Q: What does PET-MAD-S 1.6 (machine-learned potential) give for In4NAs2P (space group P3m1)?
A: The Hill-averaged shear modulus GH is 28.28 GPa, the modulus of elasticity (Hill average) is 74.64 GPa, the C11 is 104.8 GPa, the C12 is 51.51 GPa, the C13 is 43.89 GPa and the C33 is 134.8 GPa.

Task: estimate the PET-MAD-S 1.6+D3(BJ) (machine-learned potential) result for Ga₂AlAs₃ (space group #21).
Answer: Hill-averaged shear modulus GH 40.48 GPa, modulus of elasticity (Hill average) 101.5 GPa, Poisson's ratio (Hill) 0.254, Vickers hardness (empirical model) 6.113 GPa, aggregate compressional wave velocity VP 5.047 km s⁻¹ and polycrystalline shear wave velocity 2.900 km s⁻¹

Q: What does SevenNet-l3i5 (machine-learned potential) give for LuBiO₄ (space group #15)?
A: The Hill-averaged shear modulus GH is 50.49 GPa, the modulus of elasticity (Hill average) is 132.0 GPa, the Poisson's ratio (Hill) is 0.307, the aggregate compressional wave velocity VP is 4.364 km s⁻¹, the polycrystalline shear wave velocity is 2.303 km s⁻¹ and the elastic Debye temperature θD is 325.8 K.

Q: What does PET-OMAD-S (machine-learned potential) give for MoAl (space group #129)?
A: The Hill-averaged shear modulus GH is 81.46 GPa, the modulus of elasticity (Hill average) is 210.8 GPa, the C11 is 247.1 GPa, the C12 is 154.0 GPa, the C13 is 128.5 GPa and the C33 is 226.2 GPa.

Task: estimate the HSE12s result for ZnNi₂Cu₃ (space group #191).
Answer: Hill-averaged shear modulus GH 51.62 GPa, modulus of elasticity (Hill average) 135.4 GPa, C11 189.5 GPa, C12 98.55 GPa, C13 65.36 GPa and C33 240.2 GPa

Q: What does DFT-PBEsol give for IrIn₂ (space group #140)?
A: The Hill-averaged shear modulus GH is 45.62 GPa, the modulus of elasticity (Hill average) is 120.9 GPa, the C11 is 160.9 GPa, the C12 is 115.1 GPa, the C13 is 74.25 GPa and the C33 is 191.7 GPa.

Task: estimate the DFT-PBEsol result for SnSiSe₃ (space group #148).
Answer: Hill-averaged shear modulus GH 18.96 GPa, modulus of elasticity (Hill average) 49.42 GPa, C11 94.35 GPa, C12 49.76 GPa, C13 30.17 GPa and C33 34.77 GPa

Task: estimate the PET-OMAD-S (machine-learned potential) result for Ti₂GaN (space group #160).
Answer: Hill-averaged shear modulus GH 97.86 GPa, modulus of elasticity (Hill average) 240.3 GPa, relative energy vs. the P63/mmc polymorph 26.49 meV/atom, Poisson's ratio (Hill) 0.228, aggregate compressional wave velocity VP 6.875 km s⁻¹ and polycrystalline shear wave velocity 4.081 km s⁻¹